Computed values

1. CuGaSe2, doped with 10^18.5 cm⁻³ Zn, grown at 950 °C with anion share 1 and copper share 1 and 10^−2 bar of hydrogen, annealed at 400 °C: our DFT code (r2SCAN) acceptor energy level 0.0408 eV
2. lithium-doped ZnO with a dopant concentration of 10^17.8 cm⁻³, annealed at 750 °C after growth at 800 °C, an anion share of 1 and a hydrogen partial pressure of 10^−1 bar: VASP (PBEsol with hybrid band edges) (remark: hydrogen from H2 or its compound with the anion, whichever gives it the lower chemical potential) acceptor energy level 0.400 eV
3. aluminum-doped GeO<sub>2</sub> containing 45 mol% SnO<sub>2</sub>, with a dopant concentration of 10^20 cm⁻³, after growth in 10^−4 bar of hydrogen at 1000 °C and anion share 0.3: VASP (PBEsol with hybrid band edges) (remark: hydrogen from H2 or its compound with the anion, whichever gives it the lower chemical potential) acceptor energy level 0.632 eV
4. Ga2O3, doped with 10^19.3 cm⁻³ Mg, grown at 1300 °C with anion share 1: our DFT code (r2SCAN) acceptor energy level 0.385 eV
5. sodium-doped SnS with a dopant concentration of 10^18 cm⁻³, annealed at 275 °C after growth at 685 °C, an anion share of 1 and a hydrogen partial pressure of 10^−2.5 bar: HSE (33% exact exchange) (remark: hydrogen from H2 or its compound with the anion, whichever gives it the lower chemical potential) acceptor energy level 0.00140 eV
6. beryllium-doped GaAs containing 20 mol% GaP, with a dopant concentration of 10^17.23 cm⁻³, after growth in 10^−1 bar of hydrogen at 650 °C and anion share 0.57 followed by annealing at 550 °C: HSE (33% exact exchange) with charged-cell correction acceptor energy level 0.0242 eV
7. c-GaN with 10^16.5 cm⁻³ of Mg incorporated during growth (1400 °C, anion share 1, 10^0 bar hydrogen) and a subsequent anneal at 800 °C: HSE (33% exact exchange) (remark: hydrogen from H2 or its compound with the anion, whichever gives it the lower chemical potential) acceptor energy level 0.351 eV
8. 4H-SiC, doped with 10^19.3 cm⁻³ Al, grown at 2175 °C with anion share 1 and 10^−1 bar of hydrogen: HSE06 with charged-cell correction (remark: hydrogen from H2 or its compound with the anion, whichever gives it the lower chemical potential) acceptor energy level 0.213 eV